First-principles data

Formula & Symmetry & System & Method & Result \\
\hline
InGa4P2N2Sb & Cm & under 5 GPa pressure & mBEEF & calculated band gap 0.0 eV \\
WIr2Co & I4/mmm & - & DFT (PBEsol) & density of states within about 0.2 eV of the Fermi level 0.821 states/eV per atom; mean Fermi velocity 3.710 10⁵ m/s; spin polarisation near the Fermi level -11.02 %; largest spin moment on one atom 1.151 μB; energy relative to the Cmcm structure 66.51 meV/atom \\